Calculated properties

| Crystal | Space group | Case | Functional | Result |
|---|---|---|---|---|
| tetragonal CoFe₅Si₂ | P4̄m2 | - | r2SCAN+rVV10 | near-Fermi-level density of states (DOS, window half-width ≈ 0.4 eV) 0.593 states/eV per atom; spin polarisation near the Fermi level -28.34 %; maximum site-projected spin moment 2.742 μB |
| tetragonal Al₃MgBa | I4̄m2 | In at the Mg position (In_Mg), 1 in 9 | LDA | near-Fermi-level density of states (DOS, window half-width ≈ 0.4 eV) 0.355 states/eV per atom |
| tetragonal Al₄CuAg₃La₂ | P4̄m2 | - | HSE12s | near-Fermi-level density of states (DOS, window half-width ≈ 0.4 eV) 0.540 states/eV per atom |
| IrPdPtAgO6 | R3 | - | r2SCAN | near-Fermi-level density of states (DOS, window half-width ≈ 0.4 eV) 0.584 states/eV per atom; Hill-averaged shear modulus GH 29.65 GPa; Young's modulus (Voigt–Reuss–Hill average) 84.35 GPa; c11 257.9 GPa; c12 191.5 GPa; c13 151.5 GPa |
| La2Au4ZnGa3 | P-4m2 | - | r2SCAN+SOC | near-Fermi-level density of states (DOS, window half-width ≈ 0.4 eV) 0.532 states/eV per atom |
| tetragonal Cu₄Ti₃ | I4/mmm | Mg at the Ti position (Mg_Ti) (10-fold site), 1 in 15 | HSE06 | near-Fermi-level density of states (DOS, window half-width ≈ 0.4 eV) 0.336 states/eV per atom; spin polarisation near the Fermi level -2.52 %; net spin magnetic moment per cell 1.106 μB; maximum site-projected spin moment 0.333 μB |
| tetragonal Al₆PtBa | P4/mmm | neutral native Al interstitial (Alᵢ), 32-atom cell | SCAN | near-Fermi-level density of states (DOS, window half-width ≈ 0.4 eV) 0.305 states/eV per atom |
| monoclinic SnCd₄Se₅ | C2/m | - | r2SCAN+rVV10 | near-Fermi-level density of states (DOS, window half-width ≈ 0.4 eV) 0.097 states/eV per atom |
| Tl3CdBi | P21/m | - | LDA | near-Fermi-level density of states (DOS, window half-width ≈ 0.4 eV) 0.443 states/eV per atom |
| hexagonal WTaSSe₃ | P6̄m2 | vanadium at the Ta position, 1 in 6 | r2SCAN+rVV10 | near-Fermi-level density of states (DOS, window half-width ≈ 0.4 eV) 0.237 states/eV per atom; spin polarisation near the Fermi level -24.75 %; net spin magnetic moment per cell 4.828 μB; maximum site-projected spin moment 1.570 μB |
| Rh4Co | I4/m | neutral Co-on-Rh antisite, 30-atom cell | HSE06 | near-Fermi-level density of states (DOS, window half-width ≈ 0.4 eV) 0.642 states/eV per atom; spin polarisation near the Fermi level 4.90 %; net spin magnetic moment per cell 23.93 μB; maximum site-projected spin moment 2.484 μB |
| tetragonal Pd₆Y₂B | P4/mmm | neutral Pd vacancy (V_Pd) (14-fold site), 36-atom cell | HSE06 | near-Fermi-level density of states (DOS, window half-width ≈ 0.4 eV) 0.219 states/eV per atom |
| tetragonal Ga₂InAg | P4/mmm | - | MS1 | near-Fermi-level density of states (DOS, window half-width ≈ 0.4 eV) 0.350 states/eV per atom |
| rhombohedral TaZr₃S₈ | R3̄m | neutral native S interstitial (Sᵢ), 24-atom cell | optB88-vdW | near-Fermi-level density of states (DOS, window half-width ≈ 0.4 eV) 0.339 states/eV per atom |
| tetragonal CuPtTi₂ | P4/mmm | - | r2SCAN | near-Fermi-level density of states (DOS, window half-width ≈ 0.4 eV) 1.079 states/eV per atom |
| Ba3Mg2Zn | P4/mmm | - | r2SCAN | near-Fermi-level density of states (DOS, window half-width ≈ 0.4 eV) 0.887 states/eV per atom |
| V4Mo3Fe | P4/mmm | neutral V vacancy (8-fold site), 32-atom cell | PBEsol | near-Fermi-level density of states (DOS, window half-width ≈ 0.4 eV) 0.924 states/eV per atom; spin polarisation near the Fermi level 12.82 %; net spin magnetic moment per cell 1.951 μB; maximum site-projected spin moment 1.125 μB |
| cubic Zr₃YN₄ | Pm3̄m | Hf at the Zr position (Hf_Zr), 1 in 12 | BEEF-vdW | near-Fermi-level density of states (DOS, window half-width ≈ 0.4 eV) 0.303 states/eV per atom |
| A15 SnV₃ | Pm3̄n | Ag at the vanadium position (Ag_V), 1 in 24 | r2SCAN-L | near-Fermi-level density of states (DOS, window half-width ≈ 0.4 eV) 1.111 states/eV per atom |
| hexagonal GaBa | P6₃/mmc | - | optB88-vdW | near-Fermi-level density of states (DOS, window half-width ≈ 0.4 eV) 0.931 states/eV per atom |
| Y5Si3 | P63/mcm | Cu substituting for Si, 1 in 12 | HSE06 | near-Fermi-level density of states (DOS, window half-width ≈ 0.4 eV) 0.524 states/eV per atom |
| monoclinic Pt₂GeSi | P2₁/m | - | PBEsol | near-Fermi-level density of states (DOS, window half-width ≈ 0.4 eV) 0.264 states/eV per atom |
| orthorhombic AuRhSr₃Ba | Pmm2 | - | r2SCAN | near-Fermi-level density of states (DOS, window half-width ≈ 0.4 eV) 0.476 states/eV per atom |
| Mg3YCu8 | Cm | neutral Cu vacancy (site 2 of 4), 36-atom cell | r2SCAN+SOC | near-Fermi-level density of states (DOS, window half-width ≈ 0.4 eV) 0.450 states/eV per atom |
| cubic GaIn₈Pt₃ | Pm3̄m | Ni at the Pt position (Ni_Pt), 1 in 6 | r2SCAN-L | near-Fermi-level density of states (DOS, window half-width ≈ 0.4 eV) 0.344 states/eV per atom |
| hexagonal CuMgP | P6₃/mmc | - | r2SCAN | near-Fermi-level density of states (DOS, window half-width ≈ 0.4 eV) 0.092 states/eV per atom |
| hexagonal In₆AuCuPt₄La₆ | P6̄2m | - | WC | near-Fermi-level density of states (DOS, window half-width ≈ 0.4 eV) 0.598 states/eV per atom |
| tetragonal Al₁₂NbTaTi₂ | P4/mmm | - | HSE06 | near-Fermi-level density of states (DOS, window half-width ≈ 0.4 eV) 0.236 states/eV per atom; Hill-averaged shear modulus GH 107.3 GPa; Young's modulus (Voigt–Reuss–Hill average) 250.8 GPa; c11 238.2 GPa; c12 100.6 GPa; c13 48.19 GPa |
| Sc2RuZn4 | P4/nmm | Cd substituting for Zn, 1 in 16 | r2SCAN+rVV10 | near-Fermi-level density of states (DOS, window half-width ≈ 0.4 eV) 0.242 states/eV per atom |
| cubic AlWTi₂ | Fm3̄m | neutral Al-on-W antisite (Al_W), 32-atom cell | sX-LDA | near-Fermi-level density of states (DOS, window half-width ≈ 0.4 eV) 0.459 states/eV per atom |
| orthorhombic V₄Ca₃Sr₃O₁₄ | Cmmm | - | BEEF-vdW | near-Fermi-level density of states (DOS, window half-width ≈ 0.4 eV) 0.320 states/eV per atom |
| orthorhombic Si₃C | Cmcm | neutral C vacancy (V_C), 32-atom cell | vdW-DF3-opt1 | near-Fermi-level density of states (DOS, window half-width ≈ 0.4 eV) 0.148 states/eV per atom |